Formula  Case  Method  Remark  Height above the adsorbate-free surface's top heavy atom [Å]
hydroxylated monoclinic HfO2(-111), with 2.3 terminal OH and 2.3 bridging OH per nm²  C atom (in C5CrO5; bonded to O and Cr; C-O 1.15 Å, C-Cr 1.84 Å) of the adsorbed product of the step Cr(CO)6 → Cr(CO)5* + CO, coverage 0.76 per nm²  r²SCAN+rVV10  the product may have lower forms  3.5
uncovered, distorted (100) face of TaN in its cubic phase  Cl atom (bonded to Mo, and to Ta of the surface; Cl-Mo 2.56 Å, Cl-surface Ta 2.46 Å; one of 2 alike) of intact adsorbed MoOCl4, coverage 0.65 × 10¹⁴ cm⁻²  r²SCAN+rVV10  the thin slab distorts; the surface is metastable, as it has a lower form; partly dissociated, with a bond stretched by over 18%; at best metastable, as a reacted form is lower  1.8
W(110) slab with a p(2×1) array of O adatoms in threefold-coordinated hollows (½ monolayer)  F atom (in F5Mo; bonded to Mo; F-Mo 1.82 Å) of reacted MoF6 (split into F5Mo (on O and W) and F (on W)), coverage 0.88 × 10¹⁴ cm⁻²  r²SCAN+rVV10  other products may be lower  2.6
bare Pt(111) slab  F atom (bonded to Pt of the surface; F-surface Pt 2.03 Å) of reacted ClF3 (split into ClF (on Pt) and 2 × F (on Pt)), coverage 0.94 × 10¹⁴ cm⁻²  r²SCAN+rVV10  other products may be lower  2.0
hydroxylated anatase TiO2(001), with 4.7 terminal OH per nm²  F atom (bonded to Mo; F-Mo 1.84 Å; one of 2 alike) of intact adsorbed MoF6, coverage 0.78 per nm²  r²SCAN+rVV10  the real surface's full reconstruction is left out; at best metastable, as a reacted form is lower  2.5
adsorbate-free Y2O3(111) in the bixbyite structure  F atom (in F5Mo; bonded to Mo; F-Mo 1.86 Å) of reacted MoF6 (split into F5Mo (on O and Y) and F (on Y)), coverage 0.52 × 10¹⁴ cm⁻²  r²SCAN+rVV10  other products may be lower  3.8
bare Mo(110) slab  C atom (bonded to 3 H and N; one of 6 alike) of intact adsorbed HfCp(NMe2)3, coverage 0.89 × 10¹⁴ cm⁻²  r²SCAN+rVV10  partly dissociated, with a bond stretched by over 18%  5.1
bare GaN(10-10)  F atom (bonded to W; F-W 1.95 Å; one of 2 alike) of intact adsorbed WF6, coverage 1.01 per nm²  r²SCAN+rVV10  partly dissociated, with a bond stretched by over 18%  1.8
monoclinic ZrO2(-111) hydroxylated to 4.5 bridged OH groups/nm²  Cl atom (in Cl3Ti; bonded to Ti, and to Zr of the surface; Cl-Ti 2.38 Å, Cl-surface Zr 2.76 Å) of the adsorbed product of the step O-H* + TiCl4 → O-TiCl3* + HCl, coverage 0.75 × 10¹⁴ cm⁻²  r²SCAN+rVV10  the product may have lower forms  1.1
NH2- and NH-covered beta-phase Si3N4(0001) (6.0 and 6.0 per nm², respectively)  C atom (in a molecule with no bond to the surface; bonded to O and 3 C; C-O 1.42 Å, C-C 1.53 Å) of intact adsorbed Hf(OtBu)4, coverage 0.67 × 10¹⁴ cm⁻²  r²SCAN+rVV10  -  7.1
bare Co(0001) slab  F atom (bonded to W, and to Co of the surface; F-W 1.94 Å, F-surface Co 2.14 Å; one of 2 alike) of intact adsorbed WF6, coverage 1.19 × 10¹⁴ cm⁻²  r²SCAN+rVV10  partly dissociated, with a bond stretched by over 18%  2.2